Computed values

PBEsol run on β-Sr2SiO4 (space group P21/c), Ga substituting for Si, 1 in 4 finished: substitutional energy = 5.84 eV
vdW-DF3-opt1 run on Ca4Ag2ZnGa (space group R-3m), Au atom occupying an Ag lattice site, substituted fraction x = 1/8 (remark: doubtful: it includes the strain energy of another functional's geometry) finished: substitutional energy = -0.98 eV